r2SCAN+rVV10 gives ordered In0.5Ga0.5O (R3m) a density of states within about 0.2 eV of the Fermi energy of 0.108 states/eV per atom.

DFT (PBE) predicts that NbIr (P4/mmm) has a density of states within about 0.2 eV of the Fermi energy of 0.823 states/eV per atom, a Fermi velocity averaged over the Fermi surface of 6.102 10⁵ m/s, a directionally averaged bare plasma frequency of 7.708 eV, a free-carrier plasma energy in the ab plane of 7.757 eV, a ħω_p,c of 7.610 eV and an orientationally averaged ρλ figure of merit of 5.889 10⁻¹⁶ Ω m².

WC gives MnCoNi (P3m1) (+3% biaxial strain in the (0001) plane) a density of states within about 0.2 eV of the Fermi energy of 1.508 states/eV per atom, a Fermi velocity averaged over the Fermi surface of 2.554 10⁵ m/s, an electron spin polarization in an energy window around EF of 3.76 % and a max. atomic spin moment ms of 0.867 Bohr magnetons.

DFT (PBE) gives alpha-Ga ((100) plane strained biaxially by +1%, remaining dimensions unchanged) a density of states within about 0.2 eV of the Fermi energy of 0.228 states/eV per atom and a Fermi velocity averaged over the Fermi surface of 7.442 10⁵ m/s.

DFT (PBE) predicts that Mn (Im-3m) (at 6 GPa) has a density of states within about 0.2 eV of the Fermi energy of 1.996 states/eV per atom, a Fermi velocity averaged over the Fermi surface of 2.766 10⁵ m/s, an electron spin polarization in an energy window around EF of 46.13 % and a max. atomic spin moment ms of 0.745 Bohr magnetons. In experiments on Mn (α-Mn, I-43m) at ambient pressure, the ordered moment is 1.9 μB (for Mn, first of four inequivalent Mn sites).

DFT-LDA predicts that LaAgAu (P-6m2) has a density of states within about 0.2 eV of the Fermi energy of 0.802 states/eV per atom and a Fermi velocity averaged over the Fermi surface of 4.472 10⁵ m/s.

DFT-LDA gives TaZrC2 (P-6m2) (at 6 GPa) a density of states within about 0.2 eV of the Fermi energy of 0.287 states/eV per atom and a Fermi velocity averaged over the Fermi surface of 5.785 10⁵ m/s.

vdW-DF2 gives W5Mo2 (Fmmm) (+2.4% uniaxial deformation along [010]) a density of states within about 0.2 eV of the Fermi energy of 0.558 states/eV per atom.